cubic La3CCl3 (space group #214) | r2SCAN, for the best-conducting or the mean polarisation (remark: above a zero of ε1 at 1.68 eV that is too damped to count) | energy of the lowest plasmon for the best-conducting or the mean polarisation: 11.40 eV
monoclinic Pa2Fe3Co (space group #8) | r2SCAN, for the best-conducting or the mean polarisation (remark: above a zero of ε1 at 1.53 eV that is too damped to count) | energy of the lowest plasmon for the best-conducting or the mean polarisation: 15.00 eV
cubic ordered AgW0.5Mo0.5O3 (space group #225) | r2SCAN, for the best-conducting or the mean polarisation | energy of the lowest plasmon for the best-conducting or the mean polarisation: 1.98 eV
tetragonal LiAl4 (space group #87) | r2SCAN, for the best-conducting or the mean polarisation | energy of the lowest plasmon for the best-conducting or the mean polarisation: 14.98 eV